First-principles data

1. amorphous HfO₂ with 6.7 OH/nm², reaction C5H7O2* + H2O → Hacac + OH* at a full inhibitor layer of acetylacetone (enol) (bound by Hacac + OH* → C5H7O2* + H2O; 3.3 per nm²), 1.19 nm² cell: r2SCAN+rVV10 (remark: this method missed its lab check on layers' densities and losses; one patch of a glass that a learned potential made; the gaseous product is hardly bound there) ΔE_rxn (separated reactants → adsorbed products) 1.09 eV